Computed values

thermally activated (plasma-free) ALD of NiSi on NiSi(111) exposing both Ni and Si, exposures in the order NiCl2, Si2Cl6, H2, doses: 10 Pa for 2 s then 100 Pa for 10 s then 100 Pa for 10 s, with 5 s purges
functional: a mean-field microkinetic model on rev-vdW-DF2 (worse than guessing on published processes)
remark: this model missed its lab check; growth from the precursor alone may be false; self-limited growth, off the film's composition; growth may be false, as a reactant would probably just condense
net growth per cycle of nickel at a deposition temperature of 200 °C: 3.3 atoms/nm²
net growth per cycle of silicon at a deposition temperature of 200 °C: 0.00 atoms/nm²

thermal ALD of Ni2Si on Ni-terminated δ-Ni2Si(100) (axes b < a < c) from Ni(dmap)2, then SiH3CH3, doses: 10 Pa for 2 s then 100 Pa for 10 s, with 5 s purges, dmap: 1-dimethylamino-2-propoxide
functional: a mean-field microkinetic model on rev-vdW-DF2 (worse than guessing on published processes)
remark: this model missed its lab check; growth from the precursor alone may be false; the model has no sink for the precursor's carbon, so any that stays limits growth; saturation is unsure, as dense layers rebuild the surface; no growth of Ni2Si, with solid C favoured; that may be false, as this functional puts deposition too far uphill
net growth per cycle of nickel at a deposition temperature of 300 °C: 0.00 atoms/nm²
net growth per cycle of silicon at a deposition temperature of 300 °C: 0.00 atoms/nm²
net growth per cycle of nickel at a deposition temperature of 400 °C: 0.00 atoms/nm²
net growth per cycle of silicon at a deposition temperature of 400 °C: 0.00 atoms/nm²

thermal ALD cycle Ni(PF3)4 → purge → SiH2Cl2 → purge for NiSi2 on the Si-terminated (111) surface of NiSi2, doses: 10 Pa for 2 s then 100 Pa for 10 s, with 5 s purges
functional: a mean-field microkinetic model on RPBE//rev-vdW-DF2 (worse than guessing on published processes)
remark: this model missed its lab check; no growth of NiSi2; that may be false, as this functional puts deposition too far uphill
net growth per cycle of nickel at a deposition temperature of 100 °C: 0.00 atoms/nm²
net growth per cycle of silicon at a deposition temperature of 100 °C: 0.00 atoms/nm²
net growth per cycle of nickel at a deposition temperature of 200 °C: 0.00 atoms/nm²
net growth per cycle of silicon at a deposition temperature of 200 °C: 0.00 atoms/nm²
net growth per cycle of nickel at a deposition temperature of 300 °C: 0.00 atoms/nm²
net growth per cycle of silicon at a deposition temperature of 300 °C: 0.00 atoms/nm²